Calculated properties

cubic LiScNiSn (F-43m) | r2SCAN+rVV10 | electron effective mass for density of states calculations: 5.31 m_e | m*e along the lightest axis: 1.00 m_e | largest principal value of the conduction-band effective mass tensor: 1.00 m_e | energy of the next band above the CBM at the same k-point, relative to the CBM: 1.55 eV | hole density-of-states effective mass: 2.25 m_e | mh* along the lightest direction: 0.41 m_e
orthorhombic CaGa (Cmcm) | r2SCAN | spin polarization of the current (negative for minority spin): 0.0 % | lowest Drude plasma frequency in any crystal direction: 2.37 eV | highest Drude plasma frequency along any direction: 6.15 eV | resistivity scaling figure of merit ρ0 × λ: 18.6 10⁻¹⁶ Ω m² | ρλ figure of merit along the optimum axis: 9.5 10⁻¹⁶ Ω m² | ρ × λ (worst-case axis): 39.8 10⁻¹⁶ Ω m²
cubic Li6Co7Al16 (Fm-3m) | PBEsol | net spin moment: 0.00 μ_B/atom
β-ZrNI | r2SCAN+D4 | net spin moment: 0.00 μ_B/atom